{"formula": "Ca3Tl2Ge3", "sg": "Pnma", "case": "(012) surface", "xc": "r²SCAN", "work function [eV]": 3.45}